Computed values

compound, space group, system, theory, result
ScAlN2, I41/amd, -0.75% biaxial strain in the (001) plane, AM05, calculated smallest direct gap 0.936 eV
CaAg2GeS4, I222, -, r2SCAN+D3(BJ), volume 21 Å³ per atom